dissociative electron attachment to gas-phase AlCl2(PH3) yielding Cl⁻ and AlCl(PH3); B2GP-PLYP-D3(BJ)//ωB97X-D3(BJ) (remark: not checked against measurements); thermochemical threshold at 0 K -0.09 eV
the aqueous cleavage of the Si-O bond of Si(OH)3-OSi(OH)3 (a cluster model of SiO2) by acid hydrolysis with H3O⁺, 2 further explicit waters, etchant at 1 mol/L, associative path; ωB97M-V/C-PCM//B3LYP-D4 (remark: this method missed its lab check; probably too high, as the hydronium must stay beside the bond); overall free-energy barrier ΔG‡ (25 °C, largest climb from the reactants or any earlier minimum) 73.7 kJ/mol; per-bond log10 TST rate (rate in s⁻¹) for 1 M etchant at T = 25 °C -0.1
dissociative electron capture by gaseous ZrCl(OH) to give Zr(OH) + Cl⁻; CCSD(T)//ωB97X-D3(BJ) (remark: not checked against measurements; a ground state's spin is unsure); thermochemical threshold at 0 K 1.51 eV
amorphous SiO2 with 4.1 Si-CH3 per nm², etch step (*O)3Si(CH3) + HF(g) + HF(g) → (*O)2SiF(CH3) + *OH + HF(g) (HF breaking the Si-O back bond, with a second HF as the proton's relay), at the Si that starts bonded to O at 1.62, O at 1.64, O at 1.67 and C at 1.85 Å, whose 1.62 Å bond breaks, 1.45 nm² cell; transition-state theory on RPBE//r²SCAN+rVV10 (remark: r2SCAN+rVV10 missed its lab check on barriers; may include the release of crowding strain; one patch of a glass that a learned potential made; one site of one small amorphous model); log10 of the rate constant in s⁻¹ for passage from the adsorbed state through the TS at 25 °C -4.9; log10 of the rate constant in s⁻¹ for passage from the adsorbed state through the TS at 250 °C 1.9; log10 of the rate constant in s⁻¹ for passage from the adsorbed state through the TS at 600 °C 5.4
CNC(CH2)NC adsorbed on Ru(0001) precovered with 3.9 CN per nm², 1.02 nm² cell; RPBE//rev-vdW-DF2 (remark: the same calculation in rev-vdW-DF2 missed its lab check on clean surfaces; the layer rearranges into a higher form than its reference, and a lower one may exist); formation energy taking CH$_4$(g), NH$_3$(g) and H$_2$(g) as reference states 8.15 eV; ΔE$_{ads}$ relative to the clean surface (positive = weaker adsorption) 0.74 eV
elementary step CH$_2$CHCHCH$_2$* + * → CH$_2$CHCHCH* + H* on Mo(110); harmonic transition-state theory on RPBE//rev-vdW-DF2; base-10 logarithm of the forward reaction rate constant in s⁻¹ at 200 °C 7.8; base-10 logarithm of the forward reaction rate constant in s⁻¹ at 300 °C 8.8; base-10 logarithm of the forward reaction rate constant in s⁻¹ at 400 °C 9.5; log₁₀(k_−1/s⁻¹), reverse step, per site with θ = 1 for each reacting adsorbate, T = 300 °C 4.6; common logarithm of the reaction probability per molecule striking the surface from the gas at 300 °C 0.0
reaction TaF5(g) + H2(g) + NH3(g) → TaN(s) + 5 HF(g); rev-vdW-DF2 (remark: this method missed its lab check, putting depositions too far uphill); ΔE$_{rxn}$ (electronic) 3.53 eV; Gibbs free energy change at 200 °C for gaseous reactants and products each at 1 bar 2.40 eV; Gibbs free energy change at 300 °C for gaseous reactants and products each at 1 bar 2.16 eV; Gibbs free energy change at 400 °C for gaseous reactants and products each at 1 bar 1.92 eV
amorphous SiO$_2$ with one OH group per six Si atoms (Si$_{36}$O$_{75}$H$_6$ model), one HCl molecule, at the bottleneck in one periodic cell, closest contact 1.60 Å between H of the gas and O of the glass, opening centred 0.51 Å from the nearest atom of the undisturbed structure; rev-vdW-DF2 on r²SCAN+rVV10 geometries (remark: not checked against measurements; the glass is a bond-switching model; the top is approximate, as no saddle converged); E$_{TS}$ − E$_{gas}$ for permeation (TS: highest point of the easiest path through the glass, gas: free-gas reference state) 0.74 eV; diffusion energy barrier ΔE$_{diff}$ (top of the easiest pathway through the glass, with the lowest-energy site as zero) 1.09 eV
aluminum arsenide (AlAs), boron interstitial defect (B$_{i}$), charge state +1, free-carrier scattering neglected, defect concentration 1 × 10²⁰ cm⁻³; HSE06 (partly with r²SCAN force constants) + T-matrix and Boltzmann transport (remark: the same calculation in r2SCAN missed its lab check on dopants that give free carriers; the defect's scattering is probably a little low; from a small supercell, whose images affect the defect strongly); lattice thermal conductivity κ$_L$ at 300 K with the defect modeled as a massless force-constant perturbation 32.0 W/(m·K)
In-Ga-Zn oxide (amorphous, 3:2:1 metal atomic ratio), H atom (neighbours In at 1.93 Å (which has 5 O), In at 1.97 Å (5 O); nearest O at 2.66 and 2.67 Å) at an O vacancy holding one H (charge +1; as H on metal; the missing O was bonded to 2 In and 2 Ga; nearest metals Ga at 2.1 Å, In at 2.2 Å, In at 2.2 Å, Ga at 2.4 Å and In at 3.5 Å); HSE06 on r²SCAN geometries (remark: such values missed their lab check, which had only other elements; a learned potential made the glass; the sign means little, as η is near 1); ²H QCC (C_Q) 0.032 MHz; asymmetry parameter of the nuclear quadrupole interaction 0.87
In-Ga-Zn oxide (amorphous, 4:1:1 metal atomic ratio), O atom (bonded to 4 In at 2.12 to 2.24 Å), pristine, quenched model 3; HSE06 on r²SCAN geometries (remark: such values missed their lab check; a learned potential made the glass); C_Q (e²qQ/h) of ¹⁷O 1.86 MHz
one Rh atom on free-standing nanoporous graphene with a H-terminated one-ring pore (6 C atoms removed, 6 rim atoms each bonded to one H), relaxed adsorption geometry; r²SCAN+rVV10; Rh Bader charge 0.29 e; local magnetic moment on the Rh atom from Hirshfeld partitioning 0.63 μB; total spin magnetic moment 1 μB; shortest Rh-C distance 2.11 Å